DFT results

hydroxylated monoclinic HfO2(-111), with 2.3 terminal OH and 2.3 bridging OH per nm², band of the O-H stretch of hydrogen-bonded OH bonded to two Hf (the lower in wavenumber of 2 such; one mode per cell) at the reacting site after the step O-H* + WF6 → O-WF5* + HF, 1.3 nm² cell
functional: r2SCAN+rVV10
remark: such values missed their lab check in r2SCAN+rVV10; the product may have lower forms; rough for a hydrogen-bonded group
anharmonic wavenumber (Morse estimate): 3139 cm-1

the reaction CH2NH2* → CHNH2* + H* on Cu(111)
functional: rev-vdW-DF2
C-H distance in the transition state (breaking bond): 1.51 Å
magnitude of the transition state's imaginary frequency (rigid slab): 788 cm-1
net Bader charge on the adsorbate in the transition state: -0.11 e
zero-point correction to the forward barrier: -0.21 eV

fluorinated wz-ZnO(10-10), 11.9 F nm⁻², ligand transfer F* + SiHCl(CH3)2 → H* + SiFCl(CH3)2, which hands H to a top Zn atom (originally bonded to 4 F and 1 O), 1.34 nm^2 surface supercell
functional: ωB97M-V//r2SCAN+rVV10
remark: not checked against measurements; other bonds change too; the surface is metastable, as it has a lower form
reaction energy (from the separated reactants to the separated products): -0.05 eV
reaction energy (from the separated reactants to the adsorbed products, before desorption): -0.87 eV
desorption energy of the gaseous product: 0.83 eV

amorphous In-Ga-Zn oxide (In:Ga:Zn = 5:1:3), In atom (bonded to 6 O; to 5 O without the defect; 2.52 Å from the defect) at interstitial H (charge +1; as a hydroxyl; nearest metals Zn at 2.4 Å, In at 2.5 Å, In at 2.8 Å, In at 3.0 Å and In at 3.1 Å)
functional: LAK on r2SCAN geometries
remark: such values missed their lab check, which had only other elements; a learned potential made the glass
quadrupole coupling C_Q of ¹¹⁵In: -120 MHz

NbC in Fm-3m, W_Nb center, element-rich limits at μ_i = μ_i(pure element) or where a vacancy formation energy reaches zero, other compounds neglected
functional: r2SCAN
remark: not checked against measurements
solution energy (Nb-rich, W from bulk W): 0.43 eV
solution energy (C-rich, W from bulk W): 0.37 eV

gas-phase dissociative electron attachment e⁻ + InMeI → InMe⁻ + I
functional: ωB97M-V//ωB97X-D3(BJ)
remark: not checked against measurements
thermochemical threshold energy at 0 K: 1.48 eV

amorphous Si3N4 with 4.3 NH2 and 4.3 NH per 100 Å² of surface, reaction NH2* + BuSH → SBu* + NH3 (BuSH = butanethiol), 1.16 nm² surface unit cell, gas-phase pressure of 10 Pa
functional: transition-state theory on rev-vdW-DF2//r2SCAN+rVV10
remark: this method missed its lab check on sticking probabilities; its edge-sharing tetrahedra may be unusually reactive; one patch of a glass that a learned potential made; the slab has a lower form
Arrhenius activation energy of the reaction from the adsorbed state (250 °C): 1.02 eV
log10 of the rate constant of the reaction from the adsorbed state in s⁻¹ (250 °C): 1.7
log10 of the reverse rate constant in s⁻¹ (250 °C): 1.5
log10 of the reaction probability per collision (250 °C): -9.8

TiN in Fm-3m, [100] tensile deformation with full transverse and shear relaxation
functional: RPBE
remark: the same calculation in r2SCAN missed its lab check; in r2SCAN an instability sets in before the peak
ideal tensile strength (first peak of the true stress): 28.4 GPa